{"formula": "monoclinic Cl₈KNaSc₂", "sg": "P2/m, no. 10", "xc": "r2SCAN+rVV10", "minimum scandium–chlorine bond distance d_min [Å]": 2.42, "minimum sodium–chlorine bond distance d_min [Å]": 2.76, "minimum potassium–chlorine bond distance d_min [Å]": 2.93}
{"formula": "monoclinic ordered Cs₀.₄Rb₀.₆F", "sg": "C2/m, no. 12", "xc": "DFT (r2SCAN)", "minimum rubidium–fluorine bond distance d_min [Å]": 2.62, "minimum cesium–fluorine bond distance d_min [Å]": 3.00}
{"formula": "Ca3Pt4Zn7", "sg": "C2/m", "xc": "DFT (r2SCAN)", "minimum platinum–zinc bond distance d_min [Å]": 2.52, "minimum calcium–platinum bond distance d_min [Å]": 2.98}
{"formula": "pure-silica chabazite (SiO2)", "sg": "R-3m", "xc": "DFT (r2SCAN)", "minimum silicon–oxygen bond distance d_min [Å]": 1.61}
{"formula": "Li4Ce3Sn4", "sg": "Immm", "xc": "DFT (r2SCAN)", "distance between nearest lithium atoms [Å]": 2.76, "minimum lithium–tin bond distance d_min [Å]": 2.81, "minimum cerium–tin bond distance d_min [Å]": 3.24, "minimum lithium–cerium bond distance d_min [Å]": 3.33}
{"formula": "orthorhombic As₄K₆NbTl", "sg": "Pnma, no. 62", "xc": "r2SCAN+rVV10", "minimum niobium–arsenic bond distance d_min [Å]": 2.46, "minimum thallium–arsenic bond distance d_min [Å]": 2.87, "minimum potassium–arsenic bond distance d_min [Å]": 3.17, "distance between nearest potassium atoms [Å]": 3.34}
{"formula": "tetragonal BaNiP₂Rh", "sg": "I4̄m2, no. 119", "xc": "DFT (r2SCAN)", "minimum nickel–phosphorus bond distance d_min [Å]": 2.30, "minimum rhodium–phosphorus bond distance d_min [Å]": 2.30, "minimum barium–phosphorus bond distance d_min [Å]": 3.39}
{"formula": "tetragonal Ga₅Ti₂Zr", "sg": "I4/mmm, no. 139", "xc": "DFT (r2SCAN)", "minimum titanium–gallium bond distance d_min [Å]": 2.70, "minimum zirconium–gallium bond distance d_min [Å]": 2.80}
{"formula": "Na4ScRh3O8", "sg": "R-3m", "xc": "DFT (r2SCAN)", "minimum rhodium–oxygen bond distance d_min [Å]": 2.06, "minimum scandium–oxygen bond distance d_min [Å]": 2.12, "minimum sodium–oxygen bond distance d_min [Å]": 2.34}
{"formula": "orthorhombic FO₅V₃", "sg": "Amm2, no. 38", "xc": "r2SCAN+U", "minimum vanadium–oxygen bond distance d_min [Å]": 1.73, "minimum vanadium–fluorine bond distance d_min [Å]": 2.03}
{"formula": "triclinic O₁₄Rb₂Se₂U₃", "sg": "P1̄, no. 2", "xc": "DFT (r2SCAN)", "minimum selenium–oxygen bond distance d_min [Å]": 1.69, "minimum uranium–oxygen bond distance d_min [Å]": 1.80, "minimum rubidium–oxygen bond distance d_min [Å]": 2.88}
{"formula": "tetragonal NSnTh", "sg": "P4/nmm, no. 129", "xc": "DFT (r2SCAN)", "minimum thorium–nitrogen bond distance d_min [Å]": 2.34, "distance between nearest tin atoms [Å]": 3.12}